Simulation summary

monoclinic ZrO2 (P21/c), vanadium (V, which isn't a vacancy) on Zr's site, net spin 0 μB at charge +1 and 1 μB at charge 0
functional: HSE
remark: the host also self-traps holes; such values missed their lab check
emission bandwidth at 0 K for hole capture by a center of charge 0: 0.48 eV

3C-SiC, O_C, net spin 0 μB at charge +2 and 1 μB at charge +1
functional: r²SCAN
remark: such values missed their lab check
emission bandwidth at 0 K for hole capture by a center of charge +1: 0.26 eV

alpha-Al2O3, Ga_Al–H_i pair, net spin 1 μB at charge 0 and 0 μB at charge -1
functional: HSE
remark: one charge is never the lowest (negative U); such values missed their lab check
emission linewidth at 0 K for electron capture by the 0 charge state: 0.81 eV
emission bandwidth at 0 K for hole capture by a center of charge -1: 0.76 eV

monoclinic HfO2 (P21/c, #14), C_O–Sn_Hf pair, on the O site with 4 Hf neighbours at a mean 2.20 Å, net spin 1 μB at charge -1 and 0 μB at charge -2
functional: HSE
remark: one charge is never the lowest (negative U); the host also self-traps holes; such values missed their lab check
emission bandwidth at 0 K for hole capture by a center of charge -2: 0.50 eV

hexagonal GaN, Ge_Ga–V_Ga pair, net spin 1 μB at charge -1 and 0 μB at charge -2
functional: HSE
remark: such values missed their lab check
emission linewidth at 0 K for electron capture by the -1 charge state: 0.44 eV
emission bandwidth at 0 K for hole capture by a center of charge -2: 0.36 eV

monoclinic Ga2O3, Ca_Ga–V_O pair, on the O site with 3 Ga neighbours at a mean 1.91 Å and the Ga site with 6 O neighbours at a mean 2.00 Å, net spin 0 μB at charge +1 and 1 μB at charge 0
functional: DD-r2SCAN
remark: one charge is never the lowest (negative U); one vibration describes it poorly; the host also self-traps holes; such values missed their lab check
emission bandwidth at 0 K for hole capture by a center of charge 0: 0.50 eV

ordered Hf0.5Zr0.5O2 (Pc, #7), Sc_Hf–V_O pair, on the O site with 2 Hf + 2 Zr neighbours at a mean 2.19 Å, net spin 1 μB at charge -2 and 0 μB at charge -3, in a metastable form at charge -3
functional: HISS
remark: the pair isn't bound at some charges; the host also self-traps holes; such values missed their lab check
emission bandwidth at 0 K for hole capture by a center of charge -3: 0.49 eV

wurtzite AlN (P63mc, #186), Sc_Al–V_Al pair, net spin 3 μB at charge 0 and 2 μB at charge -1
functional: HISS
remark: the spin is unsure; such values missed their lab check
emission linewidth at 0 K for electron capture by the 0 charge state: 0.53 eV